DFT results

Q: What does MVS give for the (001) surface of TiW2 (space group I4/mmm) (14.2 Å film)?
A: The calculated E_gap is 0.00 eV.

Task: estimate the r²SCAN result for a Cr dopant on an Al site (Cr_Al) in B20 PtAl (1/16 substitution).
Answer: density of states within about 0.4 eV of the Fermi energy 0.257 states/eV per atom, degree of spin polarisation around EF 25.87 %, total magnetization of the cell 2.933 μB and maximum local spin moment 3.281 μB

Task: estimate the r²SCAN result for a Cu dopant on a Ni site (Cu_Ni) (site 2 of 2) in Co1 Ni6 Ti1 (space group No. 123) (1/24 substitution).
Answer: ΔE_sub 0.31 eV

Task: estimate the HLE17 result for a neutral Ga-on-In antisite in InGa3P2As2 (space group P3m1) (32-atom cell).
Answer: calculated width of the largest electronic gap close to EF 0.803 eV and calculated HOMO-LUMO energy gap ΔEHL 0.803 eV

Q: What does SevenNet-0 (machine-learned potential) give for a Cu dopant on a Ni site (Cu_Ni) (site 1 of 4) in Mg1 Ni8 Sc3 (space group No. 8) (1/24 substitution)?
A: The ΔE_sub is 0.24 eV.

Q: What does HSE give for a (010)-oriented surface of Al2 Ni2 Ru3 Ti3 (space group No. 38) (4.1-Å-thick slab)?
A: The calculated E_gap is 0.00 eV.

Task: estimate the HISS+SOC result for a (100)-oriented surface of Hg1 S2 Te1 Zn2 (space group No. 44) (4.0-Å-thick slab).
Answer: calculated minimum direct band gap 3.269 eV

Q: What does HISS give for a (100)-oriented surface of Ag1 F1 Sr1 Te1 (space group No. 129) (6.4-Å-thick slab) (remark: doubtful: it includes the strain energy of another functional's geometry)?
A: The surface energy per unit area is 0.57 J m-2.

Q: What does GGA-PBEsol give for a neutral native O interstitial (Oᵢ) in Gd1 O1 Si1 (space group No. 12) (24-atom cell, chemical potentials of the pure elements)?
A: The ΔEf is -4.04 eV.

Task: estimate the SevenNet-0 (machine-learned potential) result for a (100)-oriented surface of As1 Ba1 Bi1 Cu1 (space group No. 129) (10.9-Å-thick slab).
Answer: surface energy per unit area 0.33 J m-2

Task: estimate the r²SCAN result for Be1 Hg1 S4 Zn2 (space group No. 160).
Answer: unit cell dimension a 3.786 Å and length of lattice vector c 38.05 Å

Task: estimate the r²SCAN result for Cu1 Ga1 Y2 (space group No. 123).
Answer: formation energy -0.46 eV per atom

Q: What does GGA-PBEsol give for an Ir dopant on a Ge site (Ir_Ge) in α-quartz GeO₂ (1/9 substitution)?
A: The ΔE_sub is 5.98 eV.

Q: What does HSE give for C2 Cr1 Mo2 N4 Nb3 (space group No. 8)?
A: The density of states within about 0.4 eV of the Fermi energy is 0.232 states/eV per atom.

Q: What does r²SCAN give for a (001)-oriented surface of O4 W1 Zn1 (space group No. 14) (5.1-Å-thick slab)?
A: The surface energy per unit area is 0.82 J m-2.

Q: What does r2SCAN+D3(BJ)-ATM give for a (11-20)-oriented surface of Al1 La2 O6 Ru1 (space group No. 148) (8.3-Å-thick slab)?
A: The maximum local spin moment is 0.655 μB.

Q: What does HSE give for La2Pd4BiSb3 (space group P-4m2)?
A: The density of states within about 0.4 eV of the Fermi energy is 0.341 states/eV per atom.

Task: estimate the r²SCAN result for a (110)-oriented film of Fe1 Ni1 (approx. thickness: 10 Å, orientation: {110} (parent cubic basis), substitution: Mo for outermost Fe) (remark: doubtful).
Answer: magnetic moment per atom 1.29 Bohr magnetons per atom

Task: estimate the HSE06+D3(BJ) result for In2TeSe (space group P-3m1).
Answer: calculated width of the largest electronic gap close to EF 0.922 eV and calculated HOMO-LUMO energy gap ΔEHL 0.922 eV

Q: What does OFR2 give for ordered Zn₀.₈₇₅Hg₀.₁₂₅Se₀.₂₅Te₀.₅S₀.₂₅ (space group No. 1) (remark: doubtful: it includes the strain energy of another functional's geometry)?
A: The formation energy is -0.56 eV per atom.

Q: What does DFT-LDA give for a (11-20)-oriented surface of As1 La1 N1 Zn1 (space group No. 186) (6.0-Å-thick slab)?
A: The density of states within about 0.2 eV of the Fermi energy is 0.935 states/eV per atom.

Task: estimate the MVS result for a Sn dopant on a Mn site (Sn_Mn) in F6 Mn1 Ni1 (space group No. 148) (1/4 substitution).
Answer: total magnetization of the cell 16.99 μB and maximum local spin moment 3.043 μB

Task: estimate the r2SCAN+rVV10 result for a Cl dopant on an O site (Cl_O) in delafossite PtCoO₂ (1/14 substitution).
Answer: density of states within about 0.4 eV of the Fermi energy 0.392 states/eV per atom

Task: estimate the HSE result for a neutral Mo-on-Rh antisite (Mo_Rh) in Hf1 Mo1 Rh1 Zr1 (space group No. 99) (periodic cell with 32 atoms).
Answer: density of states within about 0.4 eV of the Fermi energy 0.676 states/eV per atom